DFT results

hydroxylated α-cristobalite SiO2(101) (single silanols, 4.9 OH/nm²), band of the O-H stretch of OH bonded to Ga (2 modes per cell) at the reacting site before the step Ga-O-H* + HfCl4 → Ga-O-HfCl3* + HCl (earlier: GaMe3 binds at O-H and loses Me as CH4, then H2O replaces the grafted group's Me with OH, releasing CH4 (twice)), 1.6 nm² supercell by PBEsol (remark: such values missed their lab check in r2SCAN+rVV10; another conformer than in r2SCAN+rVV10) => intensity-weighted harmonic frequency ΣI_iω_i/ΣI_i 3720 1/cm